zinc-blende InP, O–Cd defect pair (O_P–Cd_In), C3v-symmetric defect, net charge 0 / PBEsol at r2SCAN's lattice (remark: the structure may be metastable in r2SCAN) / mean bond length d_O–In from the defect O to its 3 nearest In atoms (64-atom host supercell, 1×1×1 k-mesh) 2.207 Å